First-principles data

Si dangling bond (backed by three C) with added OH near the interface of SiO2 on the polar faces of 4H-SiC (model 3), in the 4H-SiC, 0.7 Å away from interface 1 with SiO2, Si face (0001)
functional: HSE
remark: one site in one model; the site was built around H, so may be tight; a lower structure may be missing; its depth differs with its charge; not checked against measurements
passivation reaction energy (negative if exothermic) exchanging atoms with O2 molecules and H2 molecules (Fermi level at mid-gap of 4H-SiC): -5.04 eV
passivation energy E_pass (H2O in, 1/2 H2 out, negative = exothermic) at midgap Fermi level of 4H-SiC: -2.42 eV

OH-treated Ga dangling bond (N3 back-bonded) near the SiO2/Al0.25Ga0.75N interface on the polar faces, in the Al0.25Ga0.75N layer, 0.6 Å from its metal-polar (0001) boundary with SiO2 (interface 1)
functional: HSE
remark: one site in one model; the site was built around H, so may be tight; a lower structure may be missing; the passivant also bonds to other atoms; not checked against measurements
passivation ΔE referenced to molecular O2 and H2, midgap Fermi level of Al0.25Ga0.75N, negative if exothermic: -3.01 eV
passivation reaction energy (negative if exothermic) from H2O, releasing 1/2 H2, Fermi level at mid-gap of Al0.25Ga0.75N: -0.39 eV